First-principles data

- bare TiN(100), ZrCl4 adsorbed on a full inhibitor layer of aniline (bound by aniline → C6H6N* + ½ H2; 4.5 per nm²), 1.78 nm² cell: r²SCAN+rVV10 minimum Zr(molecule)–C(inhibitor) distance 2.89 Å, vertical distance of the precursor's Zr above the undisturbed layer's highest heavy atom 2.5 Å, total Bader charge of the adsorbed molecule -0.07 e